Simulation summary

Calculations on defect chalcopyrite CdGa2Te4 [I-4] with full matrix elements in PBEsol, on HSE06's bands (remark: not converged) yield a μn computed using full matrix elements of 940 cm²/Vs.